DFT results

At the DFT (LDA) level, 4H-Cu in P63/mmc (+0.5% uniaxial strain along [11-20]) shows a softest optical mode frequency at q = 0 (negative if unstable) of 84.59 1/cm.
According to PET-OMAD-S+D3(BJ) (machine-learned potential), Sr3CaSe4 in Cmmm (-2.4% biaxial strain in the (001) plane, other dimensions held) has a softest optical mode frequency at q = 0 (negative if unstable) of 61.09 1/cm.
According to DFT-PBEsol, LaAgO2 in #166 (-1% uniaxial strain along [0001]) has a softest optical mode frequency at q = 0 (negative if unstable) of 86.94 1/cm.
At the DFT-PBEsol level, HfZr3S8 in #215 shows a softest optical mode frequency at q = 0 (negative if unstable) of 23.42 1/cm.